DFT results

crystal; method; remark; result
gas-phase formation of Ru(SiCl3)F4 and HF from RuF5 and SiHCl3 by silylation; PW6B95-D3(BJ)//ωB97X-D3(BJ); "not checked against measurements; a species has a lower, rearranged form"; ΔrH(298 K) -154.3 kJ/mol
the gas-phase silylation Hf(N(CH3)2)3Cp + Si2H6 → Hf(N(CH3)2)2(SiH3)Cp + SiH3N(CH3)2; ωB97M-V//ωB97X-D3(BJ); not checked against measurements; "ΔrH(298 K) 22.5 kJ/mol; molar Gibbs energy change on reaction at 100 °C and a pressure of 1 bar 14.9 kJ/mol; molar Gibbs energy change on reaction at 200 °C and a pressure of 1 bar 13.0 kJ/mol; molar Gibbs energy change on reaction at 300 °C and a pressure of 1 bar 11.1 kJ/mol; molar Gibbs energy change on reaction at 400 °C and a pressure of 1 bar 9.2 kJ/mol"